Computed values

## monolayer WSe2 stacked on monolayer PtTe2
r2SCAN+rVV10 with HSE06 band edges results
conduction band step from PtTe2 to WSe2: 0.423 eV

## Cu3TaS4(110) (P-43m) contacted by Nb(110) (Im-3m)
r2SCAN+rVV10 with HSE06 band edges results
remark: this method failed a lab check: a barrier's change between two metals on one substrate
n-type Schottky barrier height: 0.940 eV
p-type Schottky barrier height: 1.91 eV

## NbAs(101) (I41md)/GaSb(110) (F-43m)
r2SCAN+rVV10 results
remark: this method failed a lab check: work of separation
interfacial work of separation: 1.63 J/m^2

## PtTe2(0001) (P-3m1)/Ta2C(0001) (P-3m1)
r2SCAN+rVV10 results
interfacial work of separation: 2.33 J/m^2
shortest interatomic distance across the interface: 2.69 Å
ΔΦ (PtTe2 relative to Ta2C): -0.540 eV

## Cu3Ge(001) (Pmmn)/HfSe2(0001) (P-3m1), lattice match 2
r2SCAN+rVV10 results
shortest interatomic distance across the interface: 2.57 Å
interface dipole: -0.363 eV

## MnPd(001) (P4/mmm)/Y2C3(100) (I-43d)
r2SCAN+rVV10 results
shortest interatomic distance across the interface: 1.93 Å

## Sc2AlSi2 (P4/mbm)
r²SCAN results
shear modulus: 80 GPa
Young's modulus (Y): 193 GPa

## LaGa2(0001) (P6/mmm)/ThO2(111) (Fm-3m)
r2SCAN+rVV10 results
remark: this method failed a lab check: work of separation
interfacial work of separation: 0.771 J/m^2

## P63/mmc PtSn(10-11) on Fm-3m CsH(100)
r2SCAN+rVV10 results
remark: this method failed a lab check: work of separation
interfacial work of separation: 1.34 J/m^2

## ScW electrode on a-Al2O3
r²SCAN results
remark: a learned potential made the glass; this method failed a lab check: effective work function on HfO₂
Φm,eff: 3.41 eV

## NbSb electrode on a-Al2O3
r2SCAN with HSE06 band edges results
remark: a learned potential made the glass; doubtful
p-type Schottky barrier height: 3.88 eV

## ScF3(100) (Pm-3m)/GaAs(100) (F-43m), lattice match 2
r2SCAN+rVV10 results
shortest interatomic distance across the interface: 1.94 Å
interface dipole: 0.639 eV

## AgIn5Se8(001) (P-42m)/Ba3In2O6(001) (I4/mmm) junction
r2SCAN+rVV10 with HSE06 band edges results
valence band step from Ba3In2O6 to AgIn5Se8: -0.266 eV
conduction band step from Ba3In2O6 to AgIn5Se8: -1.20 eV

## Al0.875Ga0.125Sb/In0.125Al0.875As0.0625Sb0.9375 interface on a (001) GaSb substrate
HSE06 + spin-orbit coupling results
conduction band step from Al0.875Ga0.125Sb to In0.125Al0.875As0.0625Sb0.9375: 0.00841 eV
valence band step from In0.125Al0.875As0.0625Sb0.9375 to Al0.875Ga0.125Sb: -0.00617 eV
theoretical energy gap of Al0.875Ga0.125Sb: 1.39 eV
theoretical energy gap of In0.125Al0.875As0.0625Sb0.9375: 1.40 eV

## TiTe2(0001) (P-3m1)/CuInS2(101) (I-42d)
r2SCAN+rVV10 results
shortest interatomic distance across the interface: 2.63 Å
interface dipole: -0.152 eV

## AlN(11-20) (P63mc)/HfO2(110) (Fm-3m) junction, lattice match 3
r2SCAN+rVV10 with HSE06 band edges results
valence band step from HfO2 to AlN: 1.39 eV
conduction band step from HfO2 to AlN: 1.61 eV